Calculations on Al4AsSb3 [P-4m2] with r²SCAN yield a transverse speed of sound in a polycrystal of 2.915 km/s and an elastic Debye temperature of 318.4 K.
With PET-OMAD-S (machine-learned potential), we obtain for SnZrI<sub>5</sub>Cl [P1] a transverse speed of sound in a polycrystal of 1.324 km/s and an elastic Debye temperature of 130.7 K.